Computed values

Rb2NaZrOF5 (I4mm) by r²SCAN => r²SCAN bandgap excluding SOC 5.69 eV
K2Ca(SO4)2·H2O (P21/m) by r²SCAN => r²SCAN bandgap excluding SOC 6.32 eV
Cu2S3Ti (C2/m) by r²SCAN => r²SCAN bandgap excluding SOC 0.41 eV
tetragonal H2LiN by r²SCAN => r²SCAN bandgap excluding SOC 3.88 eV
C5H6S4 (C2/c) by r²SCAN => r²SCAN bandgap excluding SOC 2.36 eV
AcCaLiSe3 (P21/m) by r²SCAN => r²SCAN bandgap excluding SOC 1.88 eV
F3KO2W (Imma) by r²SCAN => r²SCAN bandgap excluding SOC 4.58 eV
HgO12Tl4U3 (Im-3m) by r²SCAN => r²SCAN bandgap excluding SOC 1.84 eV
MgZn2P2 (P-3m1) by r²SCAN => r²SCAN bandgap excluding SOC 0.93 eV
cubic F6Rb2Ti by r²SCAN => r²SCAN bandgap excluding SOC 5.65 eV
Bi2S2Se (Immm) by r²SCAN => r²SCAN bandgap excluding SOC 1.06 eV
AgBr6Ca2Na (R3) by r²SCAN => r²SCAN bandgap excluding SOC 3.89 eV